HSE06 gives SrMg5Se6 in C2/m, #12 a volume per atom of 22.1 Å³/atom.
PET-OMat-S (machine-learned potential) predicts that CoCu in Pmma, #51 has a volume per atom of 11.4 Å³/atom.
r2SCAN predicts that RhAuGa3 in C2/m, #12 has a volume per atom of 16.8 Å³/atom.
SevenNet-l3i5 (machine-learned potential) gives SrPdF6 in R-3m a volume per atom of 13.9 Å³/atom.